Simulation summary

formula  system  method  lattice thermal conductivity in its best direction at 500 K by the Boltzmann equation in r2SCAN [W/(m K)]  mean lattice thermal conductivity with one isotope of each element at 500 K by the Boltzmann equation in r2SCAN [W/(m K)]  share of the heat-carrying phonons' scattering that is by four-phonon collisions at 500 K by the Boltzmann equation in r2SCAN [%]  free path beyond which half of the heat is carried at 500 K by the Boltzmann equation in r2SCAN [nm]  lattice thermal conductivity along a at 500 K by the Boltzmann equation in r2SCAN [W/(m K)]  lattice thermal conductivity along b at 500 K by the Boltzmann equation in r2SCAN [W/(m K)]
B3 BeSe  temperature: 500  r²SCAN+rVV10  65.19  104.59  19.0  82.4  65.19  65.19